First-principles data

- LaPt2Si2 in P4/nmm: PBEsol formation energy -1.17 eV per atom
- Rb2Hg3S4 in Ibam: r2SCAN+rVV10 formation energy -0.71 eV per atom
- TaVH2Se4 in P-6m2: r2SCAN+rVV10 formation energy -0.72 eV per atom
- K4Li2Cd2S5 in I-4m2: r2SCAN+rVV10 formation energy -1.21 eV per atom
- Mn4O5 in P21/m: r2SCAN formation energy -2.00 eV per atom
- GdGaWO6 in P-1: r2SCAN formation energy -2.69 eV per atom
- SrCaSi2N4 in Pc: r2SCAN formation energy -1.36 eV per atom
- LaRh2Te2 in P4/nmm: r2SCAN formation energy -0.89 eV per atom
- CsAuO in Pnma: r2SCAN+rVV10 formation energy -0.91 eV per atom
- RbCdAs in P63/mmc: r2SCAN formation energy -0.53 eV per atom
- Ti3Se2S2Cl4 in P2/m: HSEsol formation energy -1.52 eV per atom
- CsZnSbAs in P4/nmm: PBE formation energy -0.30 eV per atom